Simulation summary

Q: What does HSE12 give for scheelite-type AsO$_{4}$Sm ((001)-plane biaxial strain: +0.8%)?
A: The volume per atom is 12.3 Å^3/atom.

Task: estimate the GGA-PBEsol result for Sc2VAsO8 (space group Amm2).
Answer: volume per atom 12.9 Å^3/atom